Simulation summary

When an isolated sheet of tungsten diselenide (isotropic in-plane strain of +4%) is calculated with DFT-PBEsol (remark: without LO-TO splitting), the highest zone-center phonon is 296 cm⁻¹.
We ran DFT-PBE on Cu2NiAg in F-43m, #216 and found that its calculated band gap is 0.00 eV.
When TaW2N3 in Amm2 (+3% biaxial strain in the (100) plane) is calculated with DFT-PBEsol, the volume is 10.7 Å³ per atom.
We ran PET-OMAD-S (machine-learned potential) on K2CdSiSe4 in I-4, #82 (uniaxial [110] strain of +0.5%) and found that its lowest optical phonon at the zone centre (negative if imaginary) is 27.49 cm⁻¹.